First-principles data

Within rSCAN, BeHg3S4 [P-43m, No. 215] is found to have a formation energy from the elements of -0.42 eV/atom.

Within r²SCAN, Pb6S2Se3Te [C2/m, No. 12] (remark: doubtful: it includes the strain energy of another functional's geometry) is found to have a formation energy from the elements of -0.62 eV/atom.

Within GGA-PBEsol, Mo4V2C3 [P31m, No. 157] is found to have a formation energy from the elements of -0.30 eV/atom.

α-nickel(II) sulfide was studied in PET-OMat-S (machine-learned potential), where its formation energy from the elements equals -0.28 eV/atom. In the lab, it shows a formation enthalpy of -92.8 kJ/mol (NiAs type, 298 K).